Simulation summary

According to PBE, SiSn (P3m1) (remark: doubtful) has a density of states within about 0.4 eV of the Fermi energy of 0.164 states/eV per atom.